We ran DFT-PBEsol on the neutral point defect Vac(O) in ScLuB2O6 in R-3 (relative to the pure elements, supercell of 40 atoms) and found that its formation energy is 6.60 eV. We ran BLYP on the neutral point defect C(i) in Ir2BaB2 in I4/mmm (relative to the pure elements, supercell of 25 atoms) (remark: doubtful: it includes the strain energy of another functional's geometry) and found that its formation energy is 0.30 eV. When the neutral point defect Vac(Mg) (12-fold site) in CuSc4Mg3 in P4/mmm (relative to the pure elements, supercell of 32 atoms) is calculated with PET-OMAD-S (machine-learned potential), the formation energy is 1.52 eV. When the neutral point defect Cu(In) in In2CuNb in P4/mmm (relative to the pure elements, supercell of 32 atoms) is calculated with DFT (r2SCAN) (remark: doubtful), the formation energy is 0.29 eV.